At the HSE06 level, a Si vacancy near the SiO$_2$/Si$_{0.75}$Ge$_{0.25}$(110) interface (Si$_{0.75}$Ge$_{0.25}$ strained to Si) (Si$_{0.75}$Ge$_{0.25}$ side of interface 2, d = 0.8 Å, NN = 1 O + 3 Si) (remark: one site in one model; one charge is only metastable; includes a wider rearrangement of the stack; its rebonding leaves an atom further out short of a bond; not converged with the cell's size; this method missed its lab check) shows an ε(+2/+1) − E$_{VBM}$, Si$_{0.75}$Ge$_{0.25}$ of -0.41 eV, a thermodynamic transition level (+2/+1), energy below the conduction band edge of Si$_{0.75}$Ge$_{0.25}$ of 1.31 eV, a +2/+1 CTL referenced to the VBM of amorphous SiO$_2$ of 3.46 eV, a trap level (+2/+1) below E$_C$ of a-SiO$_2$ of 4.02 eV, an ε(+2/0) − E$_{VBM}$, Si$_{0.75}$Ge$_{0.25}$ of -0.68 eV and a thermodynamic transition level (+2/0), energy below the conduction band edge of Si$_{0.75}$Ge$_{0.25}$ of 1.57 eV.